First-principles data

Compound  Space group  Case  Theory  Surface energy [J/m2]
Pb3CdRu4O14  R-3m  (10-11) surface  r²SCAN  0.95
Ba3Cu2ScInO5Te2  Cmmm  (111) surface  r²SCAN  0.70
Fe3Cd2B  P4132  (111) surface  r²SCAN  1.14
ordered FeAs₀.₅P₁.₅  Pm  (010) surface plane, no spin  r²SCAN+rVV10  2.13